DFT results

scheelite LiLuF4 was studied in r2SCAN0, where its formation energy from the elements equals -4.12 eV per atom.
Ag2CdSiS4 (I-42m) was studied in r²SCAN, where its formation energy from the elements equals -0.56 eV per atom.